1. (10-10) surface of LaCl3, reaction La(PF3)2* + 3 Cl* → La vacancy + LaCl3(PF3)2(g) at a top La atom (originally bonded to 8 Cl), 1.96 nm² slab cell: RPBE//r2SCAN+rVV10 (remark: not checked against measurements; a state may be metastable) desorption energy (E_des) of the etch product 0.73 eV
2. adsorbate-free anatase TiO2(101), reaction Ti(tfac)4* + 4 H* (on O) → Ti vacancy holding 4 H + Ti(tfac)4(g) (tfac = trifluoroacetylacetonate) at a top Ti atom (originally bonded to 5 O), 1.55 nm² slab cell: RPBE//r2SCAN+rVV10 (remark: not checked against measurements; a state may be metastable; crowded by its periodic images) desorption energy (E_des) of the etch product -1.09 eV
3. MnCl2(10-14), reaction Mn(HCOO)* + Cl* → Mn vacancy + MnCl(HCOO)(g) at a top Mn atom (originally bonded to 5 Cl), 1.58 nm² cell: rev-vdW-DF2//r2SCAN+rVV10 (remark: not checked against measurements) desorption energy (E_des) of the etch product 2.38 eV
4. α-AlF3(01-12) at its sixfold site, reaction Al(CH3CN)* + 3 F* → Al vacancy + AlF3(CH3CN)(g) at a top Al atom (originally bonded to 6 F), 1.92 nm² cell: r2SCAN+rVV10 (remark: not checked against measurements; a state may be metastable) desorption energy (E_des) of the etch product 5.95 eV
5. ZnCl2(100) (δ polymorph), reaction Zn(PEt3)* + 2 Cl* → Zn vacancy + ZnCl2(PEt3)(g) at a top Zn atom (originally bonded to 4 Cl), 1.82 nm² slab cell: r2SCAN+rVV10 (remark: not checked against measurements) desorption energy (E_des) of the etch product 2.57 eV
6. fluorinated α-Al2O3(0001) with 10.2 F/nm², reaction Al(OH)3* → Al vacancy + Al(OH)3(g) at a top Al atom (originally bonded to 3 F and 3 O), on a reconstructed surface, cell area 1.37 nm²: ωB97M-V//r2SCAN+rVV10 (remark: not checked against measurements; a state may be metastable; the surface has many rebuilt forms, and lower ones may exist) desorption energy (E_des) of the etch product 6.27 eV
7. bare CaO(100) surface, reaction CaCl2(TMEDA)* + 2 H* (on O) → Ca vacancy holding 2 H + CaCl2(TMEDA)(g) (TMEDA = tetramethylethylenediamine) at a top Ca atom (originally bonded to 5 O), 1.37 nm² slab cell: r2SCAN+rVV10 (remark: not checked against measurements; a state may be metastable) desorption energy (E_des) of the etch product 3.30 eV
8. ZnF2(110), reaction Zn(OH)2* → Zn vacancy + Zn(OH)2(g) at a top Zn atom (originally bonded to 5 F), 1.65 nm² cell: r2SCAN+rVV10 (remark: not checked against measurements) desorption energy (E_des) of the etch product 4.46 eV